Computed values

r2SCAN gives IrPd2Sc4Sn (space group R-3m, rhombohedral) a N(EF) with SOC of 0.53 per eV per atom. r2SCAN+rVV10 predicts that As6Ba3Pa2Pu (space group C2/m, monoclinic) has a N(EF) with SOC of 0.78 per eV per atom. r2SCAN+U predicts that Fe2LaO6Pb (space group Imm2, orthorhombic) has a N(EF) with SOC of 0.11 per eV per atom. r2SCAN predicts that Cd3Ga2HgY3 (space group P-62m, hexagonal) has a N(EF) with SOC of 0.30 per eV per atom. r2SCAN+rVV10 predicts that HgBi2 (space group P-3m1) has a N(EF) with SOC of 0.44 per eV per atom. r2SCAN predicts that Hf2NSc2Sn2 (space group I4/mmm, tetragonal) has a N(EF) with SOC of 0.67 per eV per atom. r2SCAN predicts that FeIr6Ti5 (space group Immm, orthorhombic) has a N(EF) with SOC of 0.47 per eV per atom and an E_coh (SOC) of 6.37 eV/atom. r2SCAN gives HfMgPd4Zn2 (space group P4/mmm, tetragonal) a N(EF) with SOC of 0.43 per eV per atom. r2SCAN+rVV10 gives CoTe5Y6 (space group C2/m, monoclinic) a N(EF) with SOC of 0.21 per eV per atom. r2SCAN+rVV10 predicts that FeTa4Se4 (space group Pbam) has a N(EF) with SOC of 0.36 per eV per atom. r2SCAN predicts that InSnZr (space group Cmcm, orthorhombic) has a N(EF) with SOC of 0.46 per eV per atom. r2SCAN predicts that Fe5IrAl6 (space group Cmmm) has a N(EF) with SOC of 0.27 per eV per atom and an E_coh (SOC) of 4.60 eV/atom. r2SCAN predicts that Fe2Rh5Ir (space group I4/mmm) has a N(EF) with SOC of 0.91 per eV per atom and an E_coh (SOC) of 5.34 eV/atom. r2SCAN+rVV10 gives NiPtS4 (space group P2/m, monoclinic) a N(EF) with SOC of 0.03 per eV per atom and an E_coh (SOC) of 4.14 eV/atom. r2SCAN predicts that PdSn4 (space group P4/nbm) has a N(EF) with SOC of 0.43 per eV per atom. r2SCAN predicts that Ca3CuIr (space group Pmmn, orthorhombic) has a N(EF) with SOC of 0.31 per eV per atom and an E_coh (SOC) of 3.53 eV/atom. r2SCAN gives AlAu2Sr (space group Pnma, orthorhombic) a N(EF) with SOC of 0.27 per eV per atom. r2SCAN gives Ag14AuSn (space group Amm2) a N(EF) with SOC of 0.31 per eV per atom. r2SCAN predicts that Al9Co3U2 (space group Cmcm, orthorhombic) has a N(EF) with SOC of 0.37 per eV per atom. r2SCAN predicts that AuSr (space group Pnma, orthorhombic) has a N(EF) with SOC of 0.51 per eV per atom. r2SCAN gives CeTh2PuS4 (space group P2/m) a N(EF) with SOC of 0.85 per eV per atom. r2SCAN gives Au3Ca3Cu (space group C2/m, monoclinic) a N(EF) with SOC of 0.50 per eV per atom. r2SCAN predicts that ILa5Sn3 (space group P63/mcm, hexagonal) has a N(EF) with SOC of 0.43 per eV per atom. r2SCAN predicts that Ca2MgPtAl3Ge2 (space group Amm2) has a N(EF) with SOC of 0.30 per eV per atom. r2SCAN+rVV10 gives CaRhSb2 (space group R3m) a N(EF) with SOC of 0.35 per eV per atom. r2SCAN+U+rVV10 predicts that Cl8CsNiPb2 (space group P-1, triclinic) has a N(EF) with SOC of 0.41 per eV per atom. r2SCAN predicts that La3Pt4Zn7 (space group C2/m, monoclinic) has a N(EF) with SOC of 0.50 per eV per atom and an E_coh (SOC) of 3.79 eV/atom. r2SCAN predicts that Al2GaIr2NiTi3 (space group Amm2, orthorhombic) has a N(EF) with SOC of 0.19 per eV per atom. r2SCAN predicts that La7N2Sn3 (space group Cmmm, orthorhombic) has a N(EF) with SOC of 0.56 per eV per atom. r2SCAN gives In4IrSc5 (space group P4/mmm, tetragonal) a N(EF) with SOC of 0.45 per eV per atom. r2SCAN gives La2SnSi (space group P21/m) a N(EF) with SOC of 0.57 per eV per atom. r2SCAN predicts that GaIr4Si3Sr2 (space group P-4m2, tetragonal) has a N(EF) with SOC of 0.39 per eV per atom.